Formula, Symmetry, Case, Functional, Calculated minimum direct energy gap [eV]
hafnium tin oxide (HfSn₃O₈), "Cmmm, #65", -, DFT-HSE06, 3.598
magnesium zinc oxide (Mg₂ZnO₃), "P3̄m1, #164", under biaxial strain of +1% in the (0001) plane, PBE0@PBE, 4.892
Zn2As2O7, C2/m, on the lattice of Cd2As2O7, PBE0@PBE, 3.763
gallium aluminum indium nitride (Ga₃AlIn₂N₆), "P31m, #157", -3% axial strain in the [11̄00] direction, HSE06@PBE, 2.317